First-principles data

Task: estimate the r²SCAN result for hexagonal PdSc2Si3 (P6/mmm, hexagonal).
Answer: σ_abs/V for a small spherical nanoparticle in water at λ = 400–700 nm 14 μm²/μm³ and σ_abs/V for a small spherical nanoparticle in water at λ = 700–1350 nm 5.0 μm²/μm³

Task: estimate the r²SCAN result for AlF7Na2Zn weberite.
Answer: average net Bader charge per Na atom 0.92 e, average net Bader charge per Zn atom 1.53 e, average net Bader charge per Al atom 2.64 e and average net Bader charge per F atom -0.86 e

Task: estimate the r2SCAN+rVV10 result for orthorhombic digallium pentatelluride (Cmc21, orthorhombic).
Answer: conduction-band mass along the layers 0.29 m0, DOS effective mass md* of the conduction band 0.86 m0, effective density of states at the conduction band edge at 300 K 2e+19 cm⁻³, energy difference between the first and second conduction bands 0.00 eV, mh 0.49 m0 and intralayer hole effective mass 0.45 m0

Task: estimate the r²SCAN result for orthorhombic SrZn3 (Pnma, orthorhombic).
Answer: volume per atom 21.9 Å³ per atom

Q: What does r2SCAN with spin–orbit coupling give for trigonal Cd2H2Mg3O6 (P-3m1, trigonal)?
A: The valence-band spin splitting is 0.00 meV, the valence-band linear Rashba/Dresselhaus spin-splitting coefficient is 0.00 eV Å, the spin-orbit-induced spin splitting in the conduction band is 0.00 meV and the spin-splitting strength α in the conduction band is 0.00 eV Å.

Q: What does r²SCAN give for tetragonal Pd3Sc2Sr (P4/mmm, tetragonal)?
A: The real part ε1 of the complex permittivity for 633 nm light is -6.0 and the imaginary permittivity ε″ at 633 nm is 9.1.

Task: estimate the r²SCAN result for orthorhombic Pt3Rb2S6U (Fmmm, orthorhombic).
Answer: depth of the opposite-spin VBM below the overall VBM 0.68 eV and absolute difference between majority- and minority-spin CBM energies 0.64 eV

Q: What does r2SCAN+rVV10 give for triclinic C12H24MgO2 (P-1, triclinic)?
A: The minimum H–C interatomic distance is 1.09 Å, the minimum C–O interatomic distance is 1.44 Å and the minimum Mg–O interatomic distance is 2.09 Å.